Calculated properties

## Nb5W4Co (P4/mmm)
r²SCAN results
optical reflectance for 589 nm light: 60.29 %
real refractive index (589 nm): 2.959
imaginary part of the refractive index at 589 nm: 3.759
real refractive index (193 nm): 1.148
imaginary part of the refractive index at 193 nm: 3.257

## Y4Hf3Zr3O18 (Cm), under 5 GPa
GGA-PBEsol results
volume: 14 Å³/atom